DFT results

- SrMg5N2Sb2 (space group I4/mmm): HSE06 hybrid DFT enthalpy of formation -0.68 eV/atom
- B2 VRu (space group Pm-3m), -3% biaxial strain in the (111) plane: HSE06 hybrid DFT density of states N(E) averaged over approximately EF ± 0.2 eV 1.121 states/eV per atom, mean magnitude of the group velocity on the Fermi surface 4.232 10⁵ m/s, strain-induced change in total energy 27.60 meV atom⁻¹, ⟨σ∥⟩ (tension positive) -12.81 GPa
- Cu4Si (space group I4/m): PET-MAD-S 1.6 (machine-learned potential) min. optical phonon freq. at Γ (imag. as negative) 128.9 cm^-1
- rock-salt InSb (space group Fm-3m): HSE06 hybrid DFT density of states N(E) averaged over approximately EF ± 0.4 eV 0.519 states/eV per atom